[r2SCAN+rVV10] Nb(110)/YInO₃(112̄0) (remark: this method failed a lab check: work of separation): work of separation = 2.31 J m-2